K4SnO4 (space group P-1) by HSE06@PBE → theoretical band-gap energy 4.08 eV
ScGeGaTe4, ultrathin sheet, lattice fixed to that of ScGeSbTe4 by DFT (LDA) → theoretical band-gap energy 0.00 eV
NbWS2Se2 (space group No. 187) by DFT (r2SCAN) → theoretical band-gap energy 0.00 eV
Cu7TlO4 (space group No. 10) by DFT-PBE → theoretical band-gap energy 0.53 eV
LiSbOS (space group No. 160) by DFT-PBEsol → theoretical band-gap energy 1.42 eV
AlRu2Mo (space group No. 225), 9 GPa by r2SCAN+rVV10 → theoretical band-gap energy 0.00 eV
NiCo3Si8 (space group No. 47), uniaxial [100] strain of +4.5% by TPSS → theoretical band-gap energy 0.00 eV
In2S2Se (space group P-3m1) by r2SCAN+D3(BJ)-ATM → theoretical band-gap energy 0.00 eV